DFT results

| formula | symmetry | functional | bulk modulus B$_{0}$ [GPa] |
|---|---|---|---|
| Li$_{4}$RhH$_{4}$ | #87 | DFT (r2SCAN) | 42 |
| Ta$_{5}$BN$_{2}$ | #166 | DFT (r2SCAN) | 288 |
| Be$_{2}$AsP$_{3}$ | #44 | DFT (r2SCAN) | 92 |
| CaMg$_{2}$I$_{6}$ | #162 | DFT (r2SCAN) | 26 |
| LaMoO3 | Pnma | r2SCAN+U | 177 |
| VCo$_{3}$Pd$_{2}$ | #12 | DFT (r2SCAN) | 182 |
| SrFe5OsO11 | Pnma | r2SCAN+U | 179 |
| CrSbO$_{3}$ | #62 | r2SCAN+U | 172 |